Calculated properties

Zr on In's site next to interstitial F in bixbyite In2O3 (space group Ia-3) (charge +1, spin 1/2, on the In site with 6 O at a mean 2.19 Å, about C1 symmetry, nucleus: In with 6 O at 2.11 to 2.24 Å, 4.62 Å from the atom with the most spin) was studied in r2SCAN on HSE06 geometries (remark: a lower, rearranged state exists), where its quadrupole coupling eQVzz/h of ¹¹⁵In equals 99.6 MHz and its net spin on the atom (in its Voronoi cell) equals 0.001 electrons.